Computed values

Crystal, System, Method, Remark, Mean bond length in cation layer 1 (counted from the polarization's positive face) [Å], Mean bond length in cation layer 2 (counted from the polarization's positive face) [Å], Mean bond length in cation layer 3 (counted from the polarization's positive face) [Å], Mean bond length in cation layer 4 (counted from the polarization's positive face) [Å], Mean bond length in cation layer 5 (counted from the polarization's positive face) [Å], Mean bond length in cation layer 6 (counted from the polarization's positive face) [Å]
a free-standing (0001) film of 6 cation layers cut from wurtzite (P63mc) GaN, "2×2 cell, with 2 × (OH⁻ added on the positive face and H⁺ added on the negative face) per 35 Å² cell", r2SCAN+rVV10, not checked against measurements, 1.983, 1.935, 1.940, 1.940, 1.939, 1.923